Calculated properties

Compound, Space group, System, Functional, Remark, Result
"a 5-atom Mg cluster on hydroxylated monoclinic HfO2(-111), with 2.3 terminal OH and 2.3 bridging OH per nm²", -, lowest heaped or upright form, r2SCAN+rVV10, -, "min. d(Mg–Mg), intracluster 2.87 Å; shortest distance to a surface O atom 1.97 Å; Σm_Hirshfeld over the cluster atoms (spin only) 0.9 μB; adhesion energy from a single-point free-cluster reference at the supported geometry (positive if bound) 4.72 eV"
bixbyite In2O3, -, "indium-site magnesium next to oxygen-site nitrogen, charge +2, spin 1, on the In site with 6 O at a mean 2.19 Å, about C1 symmetry, nucleus: Mg with 5 O at 1.99 to 2.16 Å and 1 N at 2.33 Å, part of the defect, 2.33 Å from the atom with the most spin", PBEsol on HSE06 geometries, -, e²qQ/h for ²⁵Mg 17.8 MHz; local spin population from Voronoi analysis 0.012 electrons
OOH on Ir(111) with 2.9 preadsorbed CH2CHCH2 per nm², -, surface cell area 1.03 nm², RPBE//rev-vdW-DF2, the same calculation in rev-vdW-DF2 missed its lab check on clean surfaces; an adsorbed state may be short-lived, formation energy w.r.t. H2O(g) + H2(g) 4.04 eV
"thermal ABC-type ALD of CoSi2 (A = Co(CO)3(NO), B = Si2Cl6, C = H2) on Co/Si-terminated CoSi2(110)", -, "doses: 10 Pa for 2 s then 100 Pa for 10 s then 100 Pa for 10 s, with 5 s purges", a mean-field microkinetic model on RPBE//rev-vdW-DF2 (worse than guessing on published processes), "this model missed its lab check; the model has no sink for the precursor's carbon, so any that stays limits growth; saturation is unsure, as dense layers rebuild the surface; no growth of CoSi2, with solid Si3N4 favoured; that may be false, as this functional puts deposition too far uphill", "net GPC (Co, 100 °C) 0.00 atoms/nm²; net GPC (Si, 100 °C) 0.00 atoms/nm²; net GPC (Co, 200 °C) 0.00 atoms/nm²; net GPC (Si, 200 °C) 0.00 atoms/nm²; net GPC (Co, 300 °C) 0.083 atoms/nm²; net GPC (Si, 300 °C) 0.00 atoms/nm²"
Ga-Zn-O in the amorphous phase (Ga:Zn at. ratio 1:1), -, "quenched sample no. 3, free of defects", LAK ΔSCF on r2SCAN geometries, such values missed their lab check; a learned potential made the glass, "avg. O 1s − Ga 2p BE separation shift (sample minus β-Ga2O3 crystal) -0.01 eV; shift in mean XPS binding energy difference (O 1s − Zn 2p), referenced to crystalline ZnO 0.06 eV"
interstitial Zn in amorphous WO3, -, "q = +2, midgap Fermi level, mean over the most stable site in each supercell", DFT (r2SCAN), not checked against measurements; a learned potential made the glass; the glass settled further in some cells, dissolution energy relative to bulk Zn -4.09 eV; solution energy relative to a free Zn atom -5.56 eV
Ge(110):H (one H per top Ge atom) after 4.4 nm⁻² of the H is displaced by Cl, -, 1.36 nm² surface cell, RPBE//r2SCAN+rVV10, r2SCAN+rVV10 missed its lab check on level shifts, "vacuum level shift relative to the unmodified surface, referenced to the electrostatic potential deep in the slab 1.10 eV"
ordered Hf0.5Zr0.5O2, #7, "hafnium-site magnesium next to a vacancy on the oxygen sublattice, polar orthorhombic phase, Hf and Zr in alternate (001) planes, charge +1, spin 1/2, on the O site with 2 Hf and 1 Zr at a mean 2.11 Å, about C1 symmetry, nucleus: O with 2 Zr at 2.03 to 2.29 Å and 1 Hf at 2.11 Å, 2.55 Å from the atom with the most spin", r2SCAN on HSE06 geometries, this charge is never the stable one, ¹⁷O quadrupolar coupling constant CQ 1.96 MHz; local spin population from Voronoi analysis 0.119 electrons
"free-standing ZrO2 slab (parent phase: polar orthorhombic Pca21, orientation: (111), cation layers: 10)", -, "without surface passivation, polar axis along [001]", r2SCAN+rVV10, not checked against measurements; it may have no barrier to the lower form; only metastable, vacuum level difference between the polar faces (positive minus negative) -3.30 eV
sinoite (Si2N2O), -, "interstitial nickel, in the lowest-lying minimum on its diffusion path", DFT-PBEsol, a rival form or path lies close; the supercell may bias an open shell's anisotropy; not checked against measurements, "lowest principal value of the force dipole tensor at defect charge q = +1, Fermi level at the top of the valence band (positive when it dilates the crystal) -5.7 eV; intermediate principal component of the defect elastic dipole in charge state +1, Fermi energy at the valence-band maximum, positive for a defect that expands the host -5.2 eV; highest principal component of the elastic dipole tensor, P_max (charge state +1, Fermi level at the valence band maximum, positive for expansion of the host) -1.4 eV"
the gas-phase ligand exchange Rh(Me-amd)(CO)2 + GeH4 → RhH(CO)2 + GeH3N(C(CH3)(NCH3))(CH3), -, "Me-amd: N,N'-dimethylacetamidinate", r2SCAN-D4//ωB97X-D3(BJ), not checked against measurements; the saddle lies below the separated products, activation enthalpy at 298 K relative to the separated reactants on the singlet surface 55.8 kJ mol⁻¹
(101) surface of α-cristobalite SiO2 with a single-silanol density of 4.9 nm⁻², -, "F atom (in a molecule with no bond to the surface; bonded to Br) of intact adsorbed BrF3, surface coverage 0.61 nm⁻²", PBEsol ΔSCF on r2SCAN+rVV10 geometries, "not checked against measurements; less sure, as electrons probably drifted into a level that the hole pulls down", shift in fluorine 1s binding energy from that of fluorine bonded to bromine at a distance of 1.74 Å in BrF3 vapour -1.78 eV